Computed values

crystal  symmetry  case  functional  result  measured
O4 Rh1 Ta1  I4_1md  -  DFT (r2SCAN)  crystal density 8.58 g cm⁻³; energy relative to competing phases 12 meV per atom; E_coh 6.31 eV atom⁻¹  -
Cs1 Cu2 O6 Rb1 Sn1 Ti1  P2_1/m  -  r2SCAN+rVV10  crystal density 4.66 g cm⁻³; energy relative to competing phases 123 meV per atom; E_coh 4.78 eV atom⁻¹  -
(NH4)3RbSn4Cl12  P1  -  DFT (r2SCAN)  crystal density 2.52 g cm⁻³; energy relative to competing phases 1 meV per atom; E_coh 3.19 eV atom⁻¹  -
CuTaO3  P21/c  no spin  r2SCAN+U+rVV10  crystal density 8.11 g cm⁻³  -
La3Ga3Mo2O12  Ia-3d  -  DFT (r2SCAN)  crystal density 6.29 g cm⁻³; energy relative to competing phases 49 meV per atom; E_coh 5.95 eV atom⁻¹  -
GaCr14Te28  P-3  -  r2SCAN+rVV10  crystal density 6.49 g cm⁻³; energy relative to competing phases 30 meV per atom; E_coh 3.29 eV atom⁻¹; density of states at the Fermi level 0.37 per eV per atom  -
Ta2NSe  R-3m  no spin  DFT (r2SCAN)  crystal density 12.04 g cm⁻³; E_coh 6.75 eV atom⁻¹; density of states at the Fermi level 0.361 per eV per atom  -
α-Zn3V2O8  -  -  DFT (r2SCAN)  crystal density 4.91 g cm⁻³; energy relative to competing phases 0 meV per atom; E_coh 4.96 eV atom⁻¹  density = 5000 kg/m³
As2 Ba1 O6  P-31m  -  DFT (r2SCAN)  crystal density 5.22 g cm⁻³; E_coh 4.67 eV atom⁻¹  -
As4 C6 Zr9  R-3m  -  DFT (r2SCAN)  crystal density 6.56 g cm⁻³; energy relative to competing phases 146 meV per atom; E_coh 6.65 eV atom⁻¹; density of states at the Fermi level 0.44 per eV per atom  -
Cu2TiCl6  P-1  -  r2SCAN+rVV10  crystal density 3.42 g cm⁻³; energy relative to competing phases -6 meV per atom; E_coh 3.68 eV atom⁻¹  -
Bi1 I1 O3 Te1  Pnma  -  r2SCAN+D4  crystal density 6.65 g cm⁻³; energy relative to competing phases 42 meV per atom  -
Au2 C2 Ir2 Ti3  P-3m1  -  DFT (r2SCAN)  crystal density 12.99 g cm⁻³; E_coh 6.16 eV atom⁻¹; density of states at the Fermi level 0.293 per eV per atom  -
Hg4Te3Se  Pmn21  -  r2SCAN+rVV10  crystal density 7.89 g cm⁻³; energy relative to competing phases 16 meV per atom; E_coh 1.82 eV atom⁻¹; density of states at the Fermi level 0.00 per eV per atom  -
Au6 Se5 Tl4  P31m  -  r2SCAN+rVV10  crystal density 9.68 g cm⁻³; energy relative to competing phases 67 meV per atom; E_coh 3.22 eV atom⁻¹  -
C1 Ni6 Sn2  Fm-3m  -  DFT-PBEsol  crystal density 9.41 g cm⁻³; energy relative to competing phases 24 meV per atom; density of states at the Fermi level 0.53 per eV per atom  -
Bi2 Sc1 Zr1  P-3m1  -  r2SCAN+rVV10  crystal density 8.52 g cm⁻³; energy relative to competing phases 26 meV per atom; E_coh 4.48 eV atom⁻¹; density of states at the Fermi level 0.48 per eV per atom  -
sudburyite (PdSb)  P6_3/mmc  -  r2SCAN+rVV10  crystal density 9.31 g cm⁻³; energy relative to competing phases -28 meV per atom; E_coh 4.05 eV atom⁻¹; density of states at the Fermi level 0.40 per eV per atom  density = 9.41 g/cm³ (sudburyite, calculated from X-ray cell)
3R-MoTe2  R3m  -  optB86b-vdW  crystal density 7.63 g cm⁻³; energy relative to competing phases -74 meV per atom  MoTe2 (P63/mmc): density = 7.7 g/cm³
LaN  P4/nmm  -  vdW-DF3-opt2  crystal density 6.92 g cm⁻³; energy relative to competing phases 9 meV per atom  LaN (cubic, Fm-3m): density = 6.9 g/cm³ (theoretical)
Ge3 Ni11 Si3  P-62m  -  DFT (r2SCAN)  crystal density 8.17 g cm⁻³; energy relative to competing phases 45 meV per atom; E_coh 4.88 eV atom⁻¹; density of states at the Fermi level 0.60 per eV per atom  -
Li1 S2 Sb1  C2/m  -  r2SCAN+D4  crystal density 3.63 g cm⁻³; energy relative to competing phases 9 meV per atom  -
SmTiO3  Pnma  -  DFT (r2SCAN)  crystal density 6.85 g cm⁻³; energy relative to competing phases 6 meV per atom  -
Cu31 O48 Tl1  R3  -  r2SCAN+U  crystal density 6.39 g cm⁻³; energy relative to competing phases 178 meV per atom  -